DFT results

crystal	symmetry	case	theory	remark	result
BaBr2F8	I-4	S substituting for F (site 2 of 4), 1 in 32	DFT (r2SCAN)	-	total spin magnetic moment of the cell 1 μB; largest atomic spin magnetic moment 0.491 μB
Mg2SiO4	P-3m1	C substituting for O (site 1 of 2), 1 in 24	DFT-PBEsol	-	total spin magnetic moment of the cell 2 μB; largest atomic spin magnetic moment 0.914 μB
Ni3Sn-type Ni$_3$In	-	substitutional platinum on the indium site, 1 out of 6	DFT (r2SCAN)	doubtful	total spin magnetic moment of the cell 6.62 μB
Bi2 O6 Sr1	#162	neutral antisite strontium on the bismuth sublattice, 27-atom simulation cell	WC	-	total spin magnetic moment of the cell 3 μB; largest atomic spin magnetic moment 0.431 μB
ZnSiO3	Ibam	Sb substituting for Si, 1 in 12	AM05	-	total spin magnetic moment of the cell 1 μB; largest atomic spin magnetic moment 0.374 μB
K2 S4 Sb1 Y1	#10	neutral copper in an interstitial position, 32-atom simulation cell	TASK	-	total spin magnetic moment of the cell 1 μB; largest atomic spin magnetic moment 0.250 μB
Ag1 Ba1 La1 S3	#63	substitutional bismuth on the sulfur site (5-fold site), 1 out of 18	optB88-vdW	-	total spin magnetic moment of the cell 0.998 μB; largest atomic spin magnetic moment 0.464 μB
Mo2 S2 Se1 Te1	#187	substitutional iodine on the selenium site, 1 out of 6	rVV10	doubtful: the moment doesn't fit the electron count, so bands are partly filled on this k-mesh	total spin magnetic moment of the cell 0.615 μB; largest atomic spin magnetic moment 0.144 μB
Ag3AsO4	P-1	N substituting for O (2-fold site), 1 in 16	DFT-PBEsol	doubtful: the moment doesn't fit the electron count, so bands are partly filled on this k-mesh	total spin magnetic moment of the cell 0.859 μB; largest atomic spin magnetic moment 0.157 μB
tetragonal Rb$_2$TeI$_6$	-	neutral antisite iodine on the tellurium sublattice, 36-atom simulation cell	DFT-PBEsol	-	total spin magnetic moment of the cell 1 μB; largest atomic spin magnetic moment 0.272 μB
Hf3Sn2S5Se5	P3m1	Ga substituting for Sn (site 2 of 2), 1 in 6	r²SCAN+rVV10	doubtful: the moment doesn't fit the electron count, so bands are partly filled on this k-mesh	total spin magnetic moment of the cell 0.750 μB; largest atomic spin magnetic moment 0.198 μB
β-TaNO	P21/c	Mg substituting for Ta, 1 in 8	BEEF-vdW	-	total spin magnetic moment of the cell 0.999 μB; largest atomic spin magnetic moment 0.305 μB